Compound & Symmetry & Theory & Remark & Energy of mixing ΔE$_{mix}$ (reference states: ScS and ScSe, both in space group Fm$\bar{3}$m) [meV atom⁻¹] \\
\hline
cubic ordered ScSe$_{0.75}$S$_{0.25}$ & Pm$\bar{3}$m & optB88-vdW & doubtful: it includes the strain energy of another functional's geometry & 23.51 \\